Calculated properties

Formula & Case & Method & Remark & Result \\
\hline
amorphous mixed oxide of indium, gallium and zinc in the atomic proportions 1:1:2 & Zn atom (bonded to 4 O; 3.59 Å from the defect) at an O vacancy (charge 0; the missing O was bonded to 1 In and 3 Zn; nearest metals In at 1.6 Å, Zn at 1.8 Å, Zn at 2.3 Å, Zn at 2.4 Å and Ga at 3.6 Å) & HSE06 on r2SCAN geometries & such values missed their lab check; a learned potential made the glass & ⁶⁷Zn NQCC (C_Q) -17.2 MHz \\
InGaZnO₄ in the amorphous phase & Zn atom (bonded to 4 O; to 5 O without the defect; 2.16 Å from the defect) at an O vacancy (charge 0; the missing O was bonded to 1 In, 2 Ga and 1 Zn; nearest metals Ga at 1.5 Å, Ga at 1.7 Å, Zn at 2.2 Å, In at 2.4 Å and Ga at 3.5 Å) & LAK on r2SCAN geometries & such values missed their lab check; a learned potential made the glass & ⁶⁷Zn NQCC (C_Q) 32.8 MHz \\
amorphous In-Ga-Zn oxide (In:Ga:Zn = 1:2:1) & Zn atom (bonded to 4 O; 2.92 Å from the defect) at interstitial H (charge +1; as a hydroxyl; nearest metals Ga at 2.4 Å, Ga at 2.4 Å, Zn at 2.4 Å, Ga at 2.7 Å and Zn at 2.9 Å) & LAK on r2SCAN geometries & such values missed their lab check; a learned potential made the glass & ⁶⁷Zn NQCC (C_Q) -21.3 MHz \\
amorphous mixed oxide of indium, gallium and zinc in the atomic proportions 3:1:2 & Zn atom (neighbours O at 1.99, 2.05, 2.05 and 2.14 Å; H at 1.82 Å; nearest metal In at 2.74 Å; 1.82 Å from the defect) at interstitial H (charge -1; as H on metal; nearest metals Zn at 1.8 Å, In at 1.9 Å, In at 2.8 Å, Zn at 3.1 Å and Ga at 3.3 Å) & r²SCAN & such values missed their lab check; a learned potential made the glass; usually not the lowest form at this charge & ⁶⁷Zn NQCC (C_Q) -9.7 MHz; asymmetry parameter η of the electric field gradient tensor 0.88 \\
a-Ga-Zn-O (cation ratio Ga:Zn = 5:1) & Zn atom (bonded to 4 O; to 5 O without the defect; 3.02 Å from the defect) at interstitial H (charge +1; as a hydroxyl; nearest metals Ga at 2.5 Å, Ga at 2.5 Å, Zn at 2.5 Å, Zn at 2.5 Å and Ga at 2.6 Å) & r²SCAN & such values missed their lab check; a learned potential made the glass; includes a lasting rearrangement of the glass & ⁶⁷Zn NQCC (C_Q) 15.4 MHz; asymmetry parameter η of the electric field gradient tensor 0.56 \\
amorphous mixed oxide of indium, gallium and zinc in the atomic proportions 1:3:6 & Zn atom (bonded to 4 O; 2.37 Å from the defect) at an O vacancy holding one H (charge -1; as H on metal; the missing O was bonded to 1 In, 2 Ga and 1 Zn; nearest metals Ga at 1.7 Å, Ga at 1.7 Å, Zn at 1.9 Å, In at 2.6 Å and Ga at 3.2 Å) & HSE06 on r2SCAN geometries & such values missed their lab check; a learned potential made the glass; metals trap two of the electrons, and in HSE06 such forms are almost never as stable as charge +1 & ⁶⁷Zn NQCC (C_Q) 37.0 MHz \\
amorphous mixed oxide of indium, gallium and zinc in the atomic proportions 1:3:2 & Zn atom (bonded to 4 O at 1.93 to 1.94 Å), non-defective cell, melt-quench realization 5 & r²SCAN & such values missed their lab check; a learned potential made the glass & ⁶⁷Zn NQCC (C_Q) 11.7 MHz; asymmetry parameter η of the electric field gradient tensor 0.59 \\
amorphous mixed oxide of indium, gallium and zinc in the atomic proportions 2:2:1 & Zn atom (bonded to 5 O; 2.47 Å from the defect) at interstitial H (charge -1; as a hydroxyl; nearest metals Zn at 2.5 Å, Ga at 2.5 Å, In at 2.8 Å, Zn at 2.8 Å and In at 3.0 Å) & HSE06 on r2SCAN geometries & such values missed their lab check; a learned potential made the glass; metals trap two of the electrons, and in HSE06 such forms are almost never as stable as charge +1 & ⁶⁷Zn NQCC (C_Q) 11.1 MHz \\
amorphous mixed oxide of indium, gallium and zinc in the atomic proportions 5:1:6 & Zn atom (bonded to 5 O; 2.52 Å from the defect) at interstitial H (charge -1; as a hydroxyl; nearest metals Zn at 2.4 Å, Zn at 2.5 Å, In at 2.6 Å, In at 2.6 Å and In at 3.1 Å) & r²SCAN & such values missed their lab check; a learned potential made the glass; it may ionize in a larger cell; metals trap two of the electrons, and in HSE06 such forms are almost never as stable as charge +1; includes a lasting rearrangement of the glass & ⁶⁷Zn NQCC (C_Q) -14.1 MHz; asymmetry parameter η of the electric field gradient tensor 0.41 \\
amorphous In-Ga-Zn oxide (In:Ga:Zn = 1:1:4) & Zn atom (bonded to 4 O and 1 H; to 4 O without the defect; 2.17 Å from the defect) at interstitial H (charge -1; as H on metal; nearest metals Zn at 1.7 Å, Zn at 1.8 Å, Zn at 2.2 Å, Zn at 2.7 Å and Zn at 2.9 Å) & LAK on r2SCAN geometries & such values missed their lab check; a learned potential made the glass; usually not the lowest form at this charge & ⁶⁷Zn NQCC (C_Q) 16.9 MHz \\
amorphous mixed oxide of indium, gallium and zinc in the atomic proportions 2:1:1 & Zn atom (bonded to 5 O at 2.01 to 2.13 Å), non-defective cell, melt-quench realization 1 & r2SCAN with semicore states & such values missed their lab check; a learned potential made the glass & ⁶⁷Zn NQCC (C_Q) -12.9 MHz \\
a-Ga-Zn-O (cation ratio Ga:Zn = 1:2) & Zn atom (bonded to 4 O at 1.91 to 2.18 Å), non-defective cell, melt-quench realization 1 & LAK on r2SCAN geometries & such values missed their lab check; a learned potential made the glass & ⁶⁷Zn NQCC (C_Q) 25.8 MHz \\
a-In-Zn-O (cation ratio In:Zn = 1:2) & Zn atom (bonded to 4 O at 1.91 to 2.08 Å) (the higher in coupling of 2 such), non-defective cell, melt-quench realization 2 & HSE06 on r2SCAN geometries & such values missed their lab check; a learned potential made the glass & ⁶⁷Zn NQCC (C_Q) 22.9 MHz \\
amorphous mixed oxide of indium, gallium and zinc in the atomic proportions 5:1:3 & Zn atom (bonded to 4 O at 1.92 to 2.18 Å), non-defective cell, melt-quench realization 2 & LAK on r2SCAN geometries & such values missed their lab check; a learned potential made the glass & ⁶⁷Zn NQCC (C_Q) 34.0 MHz \\
a-In-Zn-O (cation ratio In:Zn = 1:5) & Zn atom (bonded to 5 O; 3.56 Å from the defect) at an O vacancy holding two H (charge 0; as two H on metals; the missing O was bonded to 1 In and 3 Zn; nearest metals Zn at 2.0 Å, Zn at 2.1 Å, In at 2.4 Å, Zn at 2.6 Å and Zn at 2.6 Å) & r²SCAN & such values missed their lab check; a learned potential made the glass & ⁶⁷Zn NQCC (C_Q) 19.1 MHz; asymmetry parameter η of the electric field gradient tensor 0.46 \\
amorphous In-Zn oxide (In:Zn = 1:3) & Zn atom (neighbours O at 1.93, 1.95, 1.97 and 2.16 Å; nearest metal Zn at 2.98 Å; 2.23 Å from the defect) at interstitial H (charge +1; as a hydroxyl; nearest metals Zn at 2.2 Å, Zn at 2.3 Å, In at 2.7 Å, In at 2.8 Å and Zn at 2.9 Å) & HSE06 on r2SCAN geometries & such values missed their lab check; a learned potential made the glass & ⁶⁷Zn NQCC (C_Q) 24.7 MHz; asymmetry parameter η of the electric field gradient tensor 0.55 \\
a-In-Zn-O (cation ratio In:Zn = 1:1) & Zn atom (bonded to 4 O; 3.01 Å from the defect) at interstitial H (charge +1; as a hydroxyl; nearest metals Zn at 2.5 Å, Zn at 2.6 Å, Zn at 2.6 Å, Zn at 2.7 Å and Zn at 2.7 Å) & HSE06 on r2SCAN geometries & such values missed their lab check; a learned potential made the glass; the structure isn't a minimum in HSE06; includes a lasting rearrangement of the glass & ⁶⁷Zn NQCC (C_Q) 10.9 MHz \\
a-Ga-Zn-O (cation ratio Ga:Zn = 2:1) & Zn atom (bonded to 4 O at 1.87 to 2.08 Å), non-defective cell, melt-quench realization 2 & r2SCAN with semicore states & such values missed their lab check; a learned potential made the glass & ⁶⁷Zn NQCC (C_Q) 25.6 MHz \\
amorphous In-Ga-Zn oxide (In:Ga:Zn = 10:1:1) & Zn atom (bonded to 5 O at 2.02 to 2.25 Å), defect-free, quenched sample 3 & r2SCAN with semicore states & such values missed their lab check; a learned potential made the glass & ⁶⁷Zn NQCC (C_Q) 13.3 MHz \\
amorphous mixed oxide of indium, gallium and zinc in the atomic proportions 4:2:3 & Zn atom (bonded to 4 O; 3.08 Å from the defect) at interstitial H (charge -1; as H on metal; nearest metals Zn at 1.8 Å, In at 1.9 Å, Zn at 3.0 Å, Zn at 3.1 Å and In at 3.2 Å) & r²SCAN & such values missed their lab check; a learned potential made the glass; usually not the lowest form at this charge & ⁶⁷Zn NQCC (C_Q) -13.5 MHz; asymmetry parameter η of the electric field gradient tensor 0.32 \\
amorphous In-Ga-Zn oxide (In:Ga:Zn = 4:1:1) & Zn atom (bonded to 4 O; 3.20 Å from the defect) at interstitial H (charge -1; as a hydroxyl; nearest metals Zn at 2.2 Å, In at 2.4 Å, In at 2.6 Å, Ga at 2.7 Å and Zn at 3.2 Å) & HSE06 on r2SCAN geometries & such values missed their lab check; a learned potential made the glass; the structure isn't a minimum in HSE06; metals trap two of the electrons, and in HSE06 such forms are almost never as stable as charge +1; includes a lasting rearrangement of the glass & ⁶⁷Zn NQCC (C_Q) 27.0 MHz \\